Calculations on rhodium substituting for tungsten in WC (P-6m2, No. 187) with RPBE on r²SCAN geometries (remark: not checked against measurements) yield a solution energy (against bulk Rh and bulk W) of 2.11 eV.

Calculations on Ce-doped tetragonal Hf0.5Zr0.5O2 (P42/nmc) with 12.5% of the cation sites substituted (polar-phase (001) in-plane lattice, ε∥ = 0%, this phase in its lowest-energy epitaxial orientation, single quasirandom Hf14Zr14Ce4O64 supercell) with PBEsol (remark: the same calculation in r2SCAN+rVV10 missed its lab check) yield an energy relative to the polar Pca21 film of 32.1 meV per formula unit.

Calculations on a Zn atom (bonded to 4 O; 2.51 Å from the defect) at an O vacancy holding one H (charge +1; as H on metal; the missing O was bonded to 1 In and 3 Zn; nearest metals Zn at 1.8 Å, In at 2.1 Å, Zn at 2.5 Å, Zn at 2.6 Å and Zn at 2.9 Å) in amorphous oxide of In and Zn in the atomic ratio 1:3 with r²SCAN (remark: not checked against measurements; a learned potential made the glass; without the cell's charged background, about 0.2 eV higher per unit of positive charge; with the core hole its sign may differ) yield an initial-state Zn 1s binding-energy shift (relative to its element's mean in the defect-free film) of 0.10 eV and an initial-state Zn 1s binding-energy shift (relative to the same atom without the defect) of 0.30 eV.

Calculations on an O atom (bonded to 3 In and 1 Zn; 3.07 Å from the defect) at an O vacancy holding two H (charge 0; as two H on metals; the missing O was bonded to 3 In; nearest metals In at 1.8 Å, In at 2.2 Å, In at 2.3 Å, In at 3.1 Å and In at 3.3 Å) in amorphous oxide of In and Zn in the atomic ratio 5:1 with r²SCAN (remark: such values missed their lab check; a learned potential made the glass; includes a lasting rearrangement of the glass; the sign means little, as η is near 1) yield a quadrupole coupling C_Q of ¹⁷O of -2.90 MHz and a field-gradient asymmetry η of 0.90.

With r²SCAN molecular dynamics, we obtain for the recoil ejection of Br from the surface of pristine Cu(110) after an uptake of 8.4 Br atoms nm⁻² (3.157 eV Br recoil perpendicular to and away from the surface, site 0.16 Å below the outermost atom, 5 Br–Cu surface bonds, cell area 0.72 nm², 0 K, one run) (remark: may be off, as the trajectory didn't conserve energy well) a magnetic moment within the Br's atomic spheres (at 221.01 fs) of 0.00 μB.

With PBE0-D3(BJ)/SMD//B3LYP-D4, we obtain for HOCl + SiH(GeH3)3 → HCl + Si(OH)(GeH3)3 (in water) (1 M undissociated species in pure water, implicit solvent only) (remark: checked against only a few measurements) a Gibbs energy of reaction at 25 °C of -306.7 kJ/mol.

Calculations on sulfur substituting for phosphorus in 3C-GaP (lowest formation energy configuration for each q) with DD-r²SCAN (remark: not checked against measurements) yield a relaxation volume (charge +1, Fermi level at the valence band top) of 2.0 Å³, a relaxation volume (charge +1, Fermi level at the conduction band bottom) of -0.8 Å³, a slope of the formation energy with tensile biaxial strain in the (001) plane (charge +1, Fermi level at the valence band top) of -13 meV/% and a slope of the formation energy with tensile strain under uniaxial stress along [110] (charge +1, Fermi level at the valence band top) of -7 meV/%.

With r²SCAN+rVV10 on rescaled r²SCAN geometries, we obtain for interstitial fluorine in CoSi2 (Fm-3m, No. 225) (in 1 bar HF + 1 bar H2, provided no compound precipitates) (remark: not checked against measurements) a log10 of the solubility in F atoms per host atom (100 °C) of -29.9, a log10 of the solubility in F atoms per host atom (400 °C) of -18.0 and a log10 of the solubility in F atoms per host atom (800 °C) of -12.3.

Calculations on SiO2 (P41212) (α-cristobalite structure, in tension along [110], other stresses relaxed) with r²SCAN (remark: the structure may change to another form before the highest stress; past the first instability in r2SCAN) yield a distance between the Si-O neighbours that the load stretches most (at 37.5% tensile strain) of 1.686 Å, a distance between the Si-O neighbours that the load stretches most (at 40% tensile strain) of 1.698 Å, a distance between the Si-O neighbours that the load stretches most (at 42.5% tensile strain) of 1.710 Å, a distance between the Si-O neighbours that the load stretches most (at 45% tensile strain) of 1.723 Å, a distance between the Si-O neighbours that the load stretches most (at 47.5% tensile strain) of 1.738 Å and a distance between the Si-O neighbours that the load stretches most (at 50% tensile strain) of 1.752 Å.

With PW6B95-D3(BJ)//ωB97X-D3(BJ), we obtain for the prereaction complex for the ligand exchange Co(CH2CHCH2)(CO)3(g) + AlH(CH3)2(g) → CoH(CO)3(g) + Al(CH2CHCH2)(CH3)2(g) (singlet spin state) (remark: not checked against measurements) an enthalpy at 298 K relative to the separated reactants of -38.1 kJ/mol.

Calculations on a silicon vacancy neighboring a carbon-on-silicon antisite in 4H-SiC (4H polytype, charge -2, Cs symmetry, local vibrational mode: the highest of 4 found about its light atoms, mostly of atoms other than the defect's C, in a phonon gap) with r²SCAN (remark: its lab check passed, but had no case like this; the ground state's spin is unsure; further local modes may be missing) yield an isotope shift of the harmonic wavenumber (¹³C in place of ¹²C at the defect's C) of -0.8 cm-1.

With ωB97M-V/SMD//B3LYP-D4, we obtain for HF2⁻-induced splitting of Ti(OH)3-OTi(OH)3 (TiO2 model cluster) at its Ti–O bond under aqueous conditions (1 M etchant, 2 more waters treated explicitly, bond from the metal to the incoming group forms first) (remark: this method missed its lab check; the metal has fewer neighbors than in many solids, so may react far more easily than its film; the metal may hold too few waters; ωB97M-V's barriers on metals are below measured ones; forms with a further bridge, which can be much lower, were left out) a Gibbs energy barrier at 25 °C (largest rise from the reactants or any minimum reached first) of 39.7 kJ/mol and a log10 of the Eyring rate per bond in s⁻¹ (25 °C, 1 mol/L of etchant) of 5.8.

With detailed balance with unit sticking on optB88-vdW//rev-vdW-DF2, we obtain for AlH2Cl adsorbed on Al/Cu-terminated θ-CuAl2(101) (remark: the same calculation in rev-vdW-DF2 missed its lab check on binding energies) a log10 of the desorption rate constant in s⁻¹ (200 °C) of 1.8, a log10 of the desorption rate constant in s⁻¹ (300 °C) of 4.4 and a log10 of the desorption rate constant in s⁻¹ (400 °C) of 6.1.

With HISS + one-dimensional multiphonon theory with HSE06 coupling, we obtain for a vacancy of O in alpha-quartz GeO2 (P3121) (net spin 1 μB at charge +1 and 0 μB at charge 0, in a metastable form at charge 0) (remark: one charge is never the lowest (negative U); such values missed their lab check badly, and real capture can be far faster) a direct multiphonon capture cross-section at 300 K (electron capture at charge +1) of 2.7e-14 cm².

With r²SCAN-D4//ωB97X-D3(BJ), we obtain for the gas-phase dissociative electron attachment e⁻ + FeCpEt(CO)2 → FeCp(CO)2 + C2H5⁻ (remark: not checked against measurements) a thermochemical threshold energy at 0 K of 2.05 eV.

With LAK on r²SCAN geometries, we obtain for an O atom (bonded to 3 Ga; 3.49 Å from the defect) at interstitial H (charge -1; as a hydroxyl; nearest metals Ga at 2.5 Å, Ga at 2.7 Å, In at 2.7 Å, In at 2.7 Å and Zn at 2.8 Å) in amorphous In-Ga-Zn-O (In:Ga:Zn = 1:4:1) (remark: such values missed their lab check; a learned potential made the glass; metals trap two of the electrons, and in HSE06 such forms are almost never as stable as charge +1; includes a lasting rearrangement of the glass) a quadrupole coupling C_Q of ¹⁷O of 5.60 MHz.

Calculations on the reaction Si-Si + HCl → Si-Cl + H-Si of one molecule with one Si-Si bond in a-SiOₓ (x = 1.5, Si44O66 model) (local geometry of one site picked for a low-lying saddle point: 2.3 Å bond from the attacked Si (bound to 2 O, 2 Si) to the leaving Si (bound to 3 O, 1 Si, angles to the bond 107°, 108° and 116°)) with r²SCAN on r²SCAN+rVV10 geometries (remark: barely checked against measurements; the glass is a bond-switching model; other bonds change too; probably about 0.2 eV too low, to judge by coupled cluster on molecules) yield a transition-state energy (relative to the free gas and the empty glass) of 0.98 eV and an activation barrier (from the molecule's lowest state beside the bond) of 1.13 eV.

Calculations on the reaction Al* + F* + HBr(g) → AlBr* + HF(g) at a top Al atom (originally bonded to 3 F and 3 O) on fluorinated α-Al2O3(0001), with 10.2 F per nm² (in a rebuilt form of the surface, 1.37 nm² cell) with HSE06-D3(BJ)//r²SCAN+rVV10 (remark: not checked against measurements; the surface has many rebuilt forms, and lower ones may exist) yield a reaction energy of the ligand's uptake of -0.26 eV.

Calculations on perovskite CaTiO3 with 2 Na for Ca and 2 Ta for Ti in 8 formula units (one quasi-random cell, stress-free, space group P1, pseudocubic axes a ≤ b ≤ c) with r²SCAN+rVV10 (remark: not checked against measurements; the perovskite cell's tilts and polarity may come from its cation order; includes local shifts around the defects) yield a mean polar displacement of Ti along a of 0.016 Å, a mean polar displacement of Ti along b of 0.012 Å and a mean polar displacement of Ti along c of 0.099 Å.

With transition-state theory on ωB97M-V//r²SCAN+rVV10, we obtain for the ligand transfer F* + SiHCl(CH3)2 → H* + SiFCl(CH3)2, which hands H to a top Hf atom (originally bonded to 5 F and 3 O) on fluorinated m-HfO2(-111) with 18.3 F/nm² (cell area 1.31 nm²) (remark: r2SCAN+rVV10 missed its lab check on barriers; the products lie above the transition state; the starting site has a lower form; the surface is metastable, as it has a lower form) a log10 of the rate of crossing the barrier in s⁻¹ (from the gas at 1 Torr, per free site, 150 °C) of -7.7, a log10 of the rate of crossing the barrier in s⁻¹ (from the gas at 1 Torr, per free site, 250 °C) of -6.3, a log10 of the rate of crossing the barrier in s⁻¹ (from the gas at 1 Torr, per free site, 350 °C) of -5.4, a log10 of the rate constant of crossing the barrier in s⁻¹ (from the adsorbed state, 150 °C) of -2.6, a log10 of the rate constant of crossing the barrier in s⁻¹ (from the adsorbed state, 250 °C) of 0.1 and a log10 of the rate constant of crossing the barrier in s⁻¹ (from the adsorbed state, 350 °C) of 1.9.

Calculations on interstitial hydrogen in amorphous indium gallium magnesium oxide (In:Ga:Mg = 1:1:1) (mean across sites) with HISS (remark: a learned potential made the glass; not checked against measurements; in r2SCAN it would probably ionise first at some sites) yield a lowest single-hop barrier (charge -1, H moves among the metals) of 0.94 eV.

With r²SCAN ΔSCF, we obtain for a Zn atom (neighbours O at 2.00, 2.02 and 2.06 Å; H at 1.61 Å; nearest metal Zn at 3.07 Å; 1.61 Å from the defect) at an O vacancy with one H 2.4 Å away (charge -1; as H on metal; the missing O was bonded to 2 In and 2 Zn; the metals nearest to the vacant site are In at 1.8 Å, Zn at 2.2 Å, In at 2.4 Å, Zn at 2.4 Å and Zn at 3.5 Å) in amorphous oxide of In and Zn in the atomic ratio 1:2 (remark: not checked against measurements; a learned potential made the glass; it may ionize in a larger cell; metals trap two of the electrons, and in HSE06 such forms are almost never as stable as charge +1; without the cell's charged background, about 0.2 eV higher per unit of positive charge) a core-level Zn 2p binding-energy shift (relative to its element's mean in the defect-free film) of 0.12 eV.

Calculations on the La + Pb system (two neutral atoms in free space) (lowest-energy electronic solution found, vs. two non-interacting atoms) with scalar-relativistic MP2 (remark: not checked against measurements; lacks spin-orbit coupling, which matters here) yield an interaction energy (1.2 Å apart) of 167.8 eV, an interaction energy (1.3 Å apart) of 114.7 eV, an interaction energy (1.4 Å apart) of 79.24 eV, an interaction energy (1.5 Å apart) of 54.97 eV, an interaction energy (1.6 Å apart) of 38.04 eV and an interaction energy (1.8 Å apart) of 17.36 eV.

Calculations on the reactant-complex minimum on the gas-phase potential energy surface for the oxidative addition Ru(CH2CHCH2)2 + CH4 → RuH(CH2CHCH2)2(CH3) (singlet spin state) with ωB97M-V//ωB97X-D3(BJ) (remark: not checked against measurements) yield an enthalpy at 298 K relative to the separated reactants of -29.4 kJ/mol.